Crystal & Symmetry & System & Method & Remark & Pressure derivative of the migration barrier, dE_m/dP [Å3] & Strain derivative of the migration barrier for biaxial strain in the (001) plane (tensile positive), minimum over orientations [meV/%] & dE_m/dε for in-plane biaxial strain, (001) plane (ε > 0 in tension, max. over orientations) [meV/%] & Lowest (signed) strain coefficient of the migration energy among orientations, under uniaxial tension along [110] [meV/%] & Upper limit over orientations of the slope of hopping barrier versus tensile strain, uniaxial loading along [110] [meV/%] \\
\hline
cubic Sc2O3 & Ia-3 & Au migration by the interstitial mechanism, path: the lowest for long-range travel, charge +1 & GGA-PBEsol & a rival form or path lies close; not checked against measurements & 7.0 & -116 & -50 & -143 & 76 \\